First-principles data

Calculations on HfTiInN (P-3m1, #164) with r²SCAN yield a mass per unit volume of 9.46 g/cm³, an E_hull (compound itself excluded from the hull) of 15 meV per atom, an energy of cohesion of 5.72 eV/atom and a DOS at the Fermi level of 0.41 per eV per atom.

With r2SCAN+rVV10, we obtain for La2CoSn4 (Amm2, #38) a mass per unit volume of 7.37 g/cm³, an E_hull (compound itself excluded from the hull) of 9 meV per atom, an energy of cohesion of 4.55 eV/atom and a DOS at the Fermi level of 0.42 per eV per atom.

Calculations on RaGaSiH (P3m1) with r²SCAN yield a mass per unit volume of 6.09 g/cm³, an E_hull (compound itself excluded from the hull) of 16 meV per atom and an energy of cohesion of 3.25 eV/atom.

Calculations on SrTl5 (P-62m) with r²SCAN yield a mass per unit volume of 9.96 g/cm³, an E_hull (compound itself excluded from the hull) of 46 meV per atom, an energy of cohesion of 2.21 eV/atom and a DOS at the Fermi level of 0.48 per eV per atom.

With PBEsol, we obtain for V2Tc2RuSi (Cmmm, #65) a mass per unit volume of 9.10 g/cm³ and a DOS at the Fermi level of 0.32 per eV per atom.

Calculations on MgTaN2 (R-3m, #166) with r²SCAN yield a mass per unit volume of 9.31 g/cm³, an E_hull (compound itself excluded from the hull) of 94 meV per atom and a DOS at the Fermi level of 0.25 per eV per atom.

Calculations on Ge7SiAs8Se8 (Fdd2, #43) with r2SCAN+rVV10 yield a mass per unit volume of 4.72 g/cm³, an E_hull (compound itself excluded from the hull) of 21 meV per atom and an energy of cohesion of 3.51 eV/atom.

Calculations on Sc3Cd3CN (P3m1, #156) with PBEsol yield a mass per unit volume of 6.12 g/cm³ and a DOS at the Fermi level of 0.51 per eV per atom.

With r²SCAN, we obtain for SrGa2N2 (R-3m, #166) a mass per unit volume of 5.89 g/cm³, an E_hull (compound itself excluded from the hull) of 130 meV per atom and an energy of cohesion of 3.99 eV/atom.

With r2SCAN+rVV10, we obtain for LiAsCl6 (R-3, #148) a mass per unit volume of 2.79 g/cm³, an E_hull (compound itself excluded from the hull) of 70 meV per atom and an energy of cohesion of 2.53 eV/atom.

With PBE, we obtain for Ti3B2N2 (R-3m, #166) a mass per unit volume of 5.01 g/cm³, an E_hull (compound itself excluded from the hull) of 31 meV per atom, an energy of cohesion of 6.96 eV/atom and a DOS at the Fermi level of 0.25 per eV per atom.

With r²SCAN, we obtain for WMoN4 (P-6m2) a mass per unit volume of 9.77 g/cm³ and an E_hull (compound itself excluded from the hull) of 73 meV per atom.

Calculations on W4Cr (I4/m, #87) with r²SCAN yield a mass per unit volume of 17.34 g/cm³, an E_hull (compound itself excluded from the hull) of 104 meV per atom, an energy of cohesion of 6.97 eV/atom and a DOS at the Fermi level of 0.46 per eV per atom.

Calculations on K2Sn(BO3)2 (R-3m, #166) with r²SCAN yield a mass per unit volume of 3.80 g/cm³, an E_hull (compound itself excluded from the hull) of 5 meV per atom and an energy of cohesion of 5.43 eV/atom.

With r2SCAN+rVV10, we obtain for 1T-tantalum disulfide a mass per unit volume of 6.98 g/cm³, an E_hull (compound itself excluded from the hull) of 24 meV per atom, an energy of cohesion of 5.97 eV/atom and a DOS at the Fermi level of 0.50 per eV per atom. When it is measured, the density is 7.1 g/cm³ (1s, pycnometry). When TaS2 (phase not stated) is measured, the cohesive energy is 5.87 eV per atom.

With r2SCAN+rVV10, we obtain for Sr2PdZnSb2 (P-6m2, #187) a mass per unit volume of 6.00 g/cm³, an E_hull (compound itself excluded from the hull) of 80 meV per atom, an energy of cohesion of 3.50 eV/atom and a DOS at the Fermi level of 0.44 per eV per atom.